[r2SCAN meta-GGA] K2Na3Cl5 [I4/mmm], (100) surface, 8.4 Å film: ionization potential = 6.30 eV